First-principles data

monoclinic (P21/c) ZrO2 with Tb on 6.25% of the cation sites and compensating vacancies on 1.56% of the O sites, stress-free, one quasi-random Zr30Tb2O63 cell; r2SCAN meta-GGA (remark: not checked against measurements); mean optical permittivity: 4.76
wurtzite Al0.67Sc0.33N with Ge on 18.8% of the cation sites and compensating vacancies on 6.25% of the cation sites, stress-free, one quasi-random Al20Sc16Ge9N48 cell; r2SCAN+rVV10; density: 3.853 g/cm³; effective polar phonon frequency (perpendicular to c): 577 cm-1; effective polar phonon frequency (along c): 421 cm-1